| Crystal | Symmetry | Case | Functional | Remark | Surface energy [J m⁻²] |
|---|---|---|---|---|---|
| MoZnN<sub>2</sub>(20-25) | P6<sub>3</sub>mc | - | r²SCAN | - | 2.30 |
| RhNi<sub>2</sub>Ge<sub>3</sub>(021) | Cmmm | spin-restricted | r²SCAN | - | 1.37 |
| HfTa2AlB4 | P63/mmc | (0001) surface | r²SCAN | - | 2.57 |
| K<sub>5</sub>InC<sub>3</sub>N<sub>6</sub>(10-2) | P1 | - | r2SCAN+rVV10 | may be polar | 0.32 |
| HfCuKS<sub>3</sub>(011) | Cmcm | - | r²SCAN | - | 0.49 |
| AgCsTe(001) | P-1 | - | r2SCAN+rVV10 | - | 0.27 |
| VO<sub>10</sub>N<sub>3</sub>(210) | P2<sub>1</sub>/c | - | r2SCAN+rVV10 | - | 0.13 |
| Y<sub>3</sub>La<sub>5</sub>O<sub>12</sub>(001) | I2<sub>1</sub>2<sub>1</sub>2<sub>1</sub> | - | r²SCAN | perhaps lowered by a distortion | 1.44 |